Compound; Symmetry; System; Functional; Formation enthalpy [eV]
Ca2HfZrSb4; P2/m; neutral Zr-on-Hf antisite, 32-atom cell, from the pure elements; r2SCAN; -0.35